DFT results

formula & symmetry & case & method & result & experiment \\
\hline
rutile SnO2 & P42/mnm & - & PBE+D3(BJ) & computed electronic band gap 0.84 eV & band gap = 3.5 eV (rutile) \\
ordered W$_{0.5}$Mo$_{0.5}$S$_{2}$ & - & two-dimensional (2D) nanosheet, +1.5% uniaxial strain along the shortest lattice vector, other dimensions fixed & Stillinger-Weber (force field) & total energy per atom referenced to zero strain 2.270 meV atom⁻¹; in-plane uniaxial stress (+ tensile, − compressive) 1.693 N/m & - \\